Calculated properties

formula	space group	system	functional	result	expt.
HgPtTeO6	P-31c	-	r2SCAN+rVV10	volume 12.8 Å³ per atom	-
half-Heusler MgPtSb	-	(100) face	r²SCAN	surface energy 1.13 J/m²	-
olivine FePO4	Pnma, No. 62	-	r2SCAN+U	formation energy -2.19 eV per atom	formation enthalpy = -299.6 kcal/mol (heterosite)
monoclinic Li6Zr2O7	C2/c, No. 15	-	HSE	formation energy -2.67 eV per atom	-
FeB-type MnB	Pnma, No. 62	(110) face	r²SCAN	work function 4.50 eV	-
tetragonal NbRh	P4/mmm, No. 123	(110) face	r²SCAN	surface energy 2.62 J/m²	-
tetragonal SrIr2Si2	I4/mmm, No. 139	spin polarisation off	r²SCAN	shear modulus 91.4 GPa; Young's modulus 216 GPa	-
tetragonal YSc(PO4)2	I-4m2, No. 119	-	HSE	calculated least direct gap 6.47 eV	-
orthorhombic ordered GaSn0.5Si0.5S3	Fdd2, No. 43	-	a fit to the RPA's screening (on r2SCAN's bands)	inverse range of the screening 1.22 Å⁻¹	-
monoclinic ordered MgSnAs1.5P0.5	C2, No. 5	-	r2SCAN+rVV10	volume 26.7 Å³ per atom	-
ScCo2B2	I4/mmm	-	r²SCAN	magnetic moment 0.00 μB per atom	-
hexagonal Co2VSe3	P63/mmc, No. 194	-	r²SCAN	density 6.60 g/cm³; energy above competing phases 77 meV/atom; cohesive energy 4.12 eV/atom; states at Fermi level 0.39 per eV per atom	-
orthorhombic Cu3VO6	Cmc21, No. 36	-	r2SCAN+DMFT at 600 K	magnetic ions' share of the states at the poorer edge of the gap by DMFT, taken as 0 if there is no gap or a wide band sets it 8 %	-
orthorhombic Rb2SnO2	P212121, No. 19	-	r²SCAN	formation energy -1.52 eV per atom	-
orthorhombic ordered Hf0.5Ti0.5NiH3	Amm2, No. 38	-	r²SCAN	magnetic moment 0.00 μB per atom	-
tetragonal VMoO5	P4/n, No. 85	-	PBEsol+DMFT at 600 K	magnetic ions' share of the states at the poorer edge of the gap by DMFT, taken as 0 if there is no gap or a wide band sets it 44 %	-